GaScPN in #119 by revPBE (remark: doubtful: the average over energy may be far from the value at the Fermi level itself, and can even change the other way) => average DOS within approximately ±0.4 eV of the Fermi level 0.201 states/eV per atom
NbSSe in #6 by GFN1-xTB (tight binding) => average DOS within approximately ±0.4 eV of the Fermi level 0.983 states/eV per atom
Sc in Fm-3m by r²SCAN => average DOS within approximately ±0.4 eV of the Fermi level 1.808 states/eV per atom, VRH shear modulus G 17.65 GPa, Hill-averaged Young's modulus 47.55 GPa, elastic stiffness c11 61.78 GPa, elastic stiffness c12 46.74 GPa, elastic stiffness c44 30.88 GPa; vs measured: Sc (P63/mmc): shear modulus = 29 GPa (polycrystal, 296 K); Sc (α, hcp, P63/mmc): Young's modulus = 75.2 GPa (300 K)
In2Bi in P-6m2, neutral Bi-on-In antisite (14-fold site), 27-atom cell by GGA-PBEsol => average DOS within approximately ±0.4 eV of the Fermi level 0.470 states/eV per atom
Si3C in #44 by r2SCAN+D3(BJ)-ATM => average DOS within approximately ±0.4 eV of the Fermi level 0.104 states/eV per atom
ZnAl2 intermetallic in #164, point defect Ni_Zn, under -3% of biaxial strain in the (0001) plane ({111} on the underlying cubic axes), 1 in 9 by GGA-PBE (remark: doubtful) => average DOS within approximately ±0.4 eV of the Fermi level 0.346 states/eV per atom
Ni2B (nickel boride) in #140 by rSCAN => average DOS within approximately ±0.4 eV of the Fermi level 0.615 states/eV per atom
TiTaO4 (titanium tantalum oxide) in #65 by GGA-PBEsol (remark: doubtful) => average DOS within approximately ±0.4 eV of the Fermi level 0.478 states/eV per atom, spin polarisation in the vicinity of the Fermi level 32.03 %